DFT results

formula, space group, case, method, remark, result
tetragonal (P42/nmc) HfO2 with La on 6.25% of the cation sites and compensating vacancies on 1.56% of the O sites, -, "clamped to the polar phase's (001) plane at -2% biaxial strain, in its own lowest orientation, one quasi-random Hf30La2O63 cell", r²SCAN, "the same calculation in r2SCAN+rVV10 missed its lab check; the tetragonal cell is distorted, and is tetragonal only on average", "orientationally averaged static dielectric constant, clamped cell 29.0; out-of-plane static permittivity at constant strain, with the four-fold axis perpendicular to the film 21.7; lowest principal low-frequency permittivity at constant strain, electronic plus ionic 21.7; middle eigenvalue of the static dielectric tensor at fixed strain 28.6; maximum principal value of the clamped static dielectric tensor (constant strain) 36.8"
H at an interstitial site in amorphous In-Zn oxide (In:Zn = 1:2 at. ratio), -, "mean over 3 sites with 2 In around the hydroxyl's O, Fermi level at the conduction band minimum, against ½H2", HSE, a learned potential made the glass; not checked against measurements, formation energy of the defect in the +1 charge state -0.98 eV
Sc2MgGa2, "P4/mbm, #127", r2SCAN structure, HSE06 + Boltzmann transport with a constant mean free path, the same calculation in r2SCAN missed its lab check, "ordinary Hall coefficient R_0 at 295 K in a weak field parallel to a (negative for electron-like carriers) 2.46 ×10⁻¹⁰ m³/C; low-field ordinary Hall coefficient R_H at 295 K for B ∥ c -5.33 ×10⁻¹⁰ m³/C; ordinary Hall effect (OHE) coefficient averaged over orientations at 295 K (weak field, negative for electrons) -0.136 ×10⁻¹⁰ m³/C"
polar orthorhombic (Pca21) Hf0.5Zr0.5O2, -, "(101) film at -1% biaxial strain, one quasi-random Hf16Zr16O64 cell", GGA-PBEsol, not checked against measurements, "orientationally averaged static dielectric constant, clamped cell 23.5; out-of-plane static dielectric constant at fixed strain 23.2; ⟨ε_∞⟩ 5.33; static k value along the long a-axis at fixed strain 20.9; static dielectric constant along b at fixed strain 25.3; static dielectric constant parallel to the polarization axis c at constant strain 24.2"
(101) interface between twin-related β-Ga2O3 domains, -, -, GGA-PBEsol, not checked against measurements, GB energy 0.252 J m⁻²
otherwise clean Si(001)-2×1 with one C atom replacing the atom at the nearest equivalent top site not bonded to the site, -, "reaction BH2* → BH* + H* (decomposition of an adsorbed fragment; the group's H moves to a surface Si atom that is three or more bonds from its site, and its B atom bonds to a surface Si atom that is bonded to its site) at the two atoms of one dimer (Si-BH2 and Si-H), 2.36 nm² cell", r2SCAN+rVV10, the reference surface relaxed to a lower form; the surface rearranged as it relaxed, ZPE correction to the barrier -0.10 eV; ZPE(final state) − ZPE(initial state) -0.03 eV
the reaction CH3CCH* → CH3CC* + H* on Si-terminated C49-TiSi2(021) (axes a < c < b), -, -, harmonic transition-state theory on rev-vdW-DF2, this method missed its lab check on barriers, "log10(k_f/s⁻¹) at 200 °C 9.8; log10(k_f/s⁻¹) at 300 °C 10.4; log10(k_f/s⁻¹) at 400 °C 10.8; log₁₀(k_−1/s⁻¹), reverse step, per site with θ = 1 for each reacting adsorbate, T = 300 °C 9.1; common logarithm of the reaction probability per molecule striking the surface from the gas at 300 °C 0.0"
"dissociative electron ionisation of an isolated TaCl4(OSiH3) molecule giving neutral TaCl3(OSiH3), Cl⁺ and 2 outgoing electrons", -, -, ωB97M-V//ωB97X-D3(BJ), not checked against measurements, reaction threshold energy from thermochemistry at 0 K 16.76 eV
dissociative attachment process e + CClI3 → Cl⁻ + CI3 in the gas phase, -, -, B2GP-PLYP-D3(BJ)//ωB97X-D3(BJ), not checked against measurements, reaction threshold energy from thermochemistry at 0 K -0.74 eV
"InMe3 adsorbed on hydroxylated monoclinic HfO2(-111), with 2.3 terminal OH and 2.3 bridging OH per nm²", -, "coverage 0.76 per nm², intact", r2SCAN+rVV10, not checked against measurements, adsorbate binding energy E_b (more negative = stronger binding) -1.47 eV
the reaction NH2* → NH* + H* on Mo(111), -, -, harmonic transition-state theory on RPBE//rev-vdW-DF2, -, "log10(k_f/s⁻¹) at 200 °C 2.8; log10(k_f/s⁻¹) at 300 °C 4.5; log10(k_f/s⁻¹) at 400 °C 5.8; log₁₀(k_−1/s⁻¹), reverse step, per site with θ = 1 for each reacting adsorbate, T = 300 °C 3.2"
amorphous In-Ga oxide (In:Ga = 1:1), -, "O atom (bonded to 2 In and 1 Ga; 3.95 Å from the defect) at an O vacancy holding one H (charge -1; as H on metal; the missing O was bonded to 1 In and 2 Ga; nearest metals Ga at 1.9 Å, Ga at 2.0 Å, In at 2.2 Å, In at 3.1 Å and Ga at 3.2 Å)", HSE06 on r2SCAN geometries, "such values missed their lab check; a learned potential made the glass; it may ionize in a larger cell; metals trap two of the electrons, and in HSE06 such forms are almost never as stable as charge +1", ¹⁷O quadrupolar coupling constant C_Q 5.24 MHz
the reaction Ti(CH3NCH2)(N(CH3)2)* → Ti(N(CH3)2)* + CH3NCH2* on Al-terminated γ-TiAl(110), -, -, harmonic transition-state theory on RPBE//rev-vdW-DF2, may include the slab's own magnetism, "log10(k_f/s⁻¹) at 200 °C -5.8; log10(k_f/s⁻¹) at 300 °C -2.5; log10(k_f/s⁻¹) at 400 °C -0.2; log₁₀(k_−1/s⁻¹), reverse step, per site with θ = 1 for each reacting adsorbate, T = 300 °C 9.6"
the reaction iPr-dad* → CH3CH(CH3)NCHCNCH(CH3)CH3* + H* on Si-terminated CoSi2(111), -, "iPr-dad: 1,4-diisopropyl-1,4-diazabutadiene", RPBE//rev-vdW-DF2, not checked against measurements, "reaction energy relative to isolated adsorbed species, without coadsorbate interactions -0.49 eV"
"InGaZnO4 (amorphous, quench rate = 270 K/ps)", -, "In atom (neighbours O at 2.01, 2.13, 2.15 and 2.20 Å; H at 1.88 Å; nearest metal Ga at 3.07 Å; 1.88 Å from the defect) at an O vacancy holding one H (charge -1; as H on metal; the missing O was bonded to 2 In and 1 Zn; nearest metals In at 1.9 Å, In at 2.0 Å, In at 2.6 Å, Ga at 3.2 Å and Ga at 3.3 Å)", r²SCAN, "such values missed their lab check, which had only other elements; a learned potential made the glass; metals trap two of the electrons, and in HSE06 such forms are almost never as stable as charge +1; includes a lasting rearrangement of the glass", C_Q(¹¹⁵In) -221 MHz; EFG asymmetry parameter η 0.62
"amorphous Si2N2O with surface coverages of 1.7 nm⁻² for NH2, 3.4 nm⁻² for OH and 3.4 nm⁻² for NH", -, "reaction N-H* + HfCp(NMe2)3 → N-Hf(C5H5)(NMe2)2* + HNMe2 (HfCp(NMe2)3 = (cyclopentadienyl)tris(dimethylamido)hafnium), 1.18 nm² cell", ωB97M-V//r2SCAN+rVV10, r2SCAN+rVV10 missed its lab check on barriers; a lower path may exist; its edge-sharing tetrahedra may be unusually reactive; one patch of a glass that a learned potential made; the slab has a lower form, barrier height measured from the adsorbed state 0.61 eV; apparent barrier (transition state vs. separated reactants) -0.42 eV